Crystal & Case & Method & Remark & Formation energy at the metal gate Fermi level, chemical potential from O$_2$ molecules [eV] \\
\hline
O interstitial in a stack of monoclinic HfO$_2$(010) between two TiN(001) electrodes with 3.7 more O per nm² & interface 1, 1.7 Å from the electrode's surface plane, 9.4×10¹³ /cm² & LAK & one site in one model; not checked against measurements & -2.27 \\